a shorted capacitor of tetragonal (P4mm) PbZr0.5Ti0.5O3 (001) between Co-ended CoAl(001) electrodes (16 cation planes thick, ending in (Zr,Ti)O2 below and PbO above, ordered alloy, CsCl-type CoAl strained to fit the film, abrupt single-domain model) was studied in r²SCAN+rVV10 (remark: not checked against measurements), where its lower principal misfit strain in the electrode fitted to the film (+ tensile, − compressive) equals 0.1 % and its higher principal epitaxial strain of the electrode on the film (tensile positive) equals 0.1 %.